Computed values

baddeleyite-type hafnium oxide, Y_Hf–V_O, charge -1, on the O site with 3 Hf at 2.04 to 2.14 Å, atom: Hf with 6 O at 2.05 to 2.36 Å, 2.0 Å from the defect / r2SCAN meta-GGA (remark: the vacancy's electrons may be shared out unevenly) / ground-state partial charge on hafnium from Bader analysis: 2.01 e / change in Hf Bader charge relative to the perfect crystal: -0.64 e